First-principles data

At the rev-vdW-DF2 level, Mo(cyclo[C(CHCH3)CHCHCHCHCH])(PhEt) adsorbed on Mo(110) precovered with 9.1 O per nm² (1.75 nm² cell, PhEt: ethylbenzene) shows an internal Mo-H bond length of the adsorbate of 1.92 angstrom.